Simulation summary

Hf5ZrO2 [C2] was studied in r2SCAN meta-GGA, where its volume equals 17 Å3/atom.
Within SevenNet-l3i5 (machine-learned potential), CuCeOTe [P4/nmm] is found to have a volume of 19 Å3/atom.
InIr2U2 [P4/mbm] was studied in r2SCAN meta-GGA (remark: doubtful), where its volume equals 21 Å3/atom.
Pt2AuCu [P63/mmc] was studied in r2SCAN meta-GGA, where its volume equals 15 Å3/atom.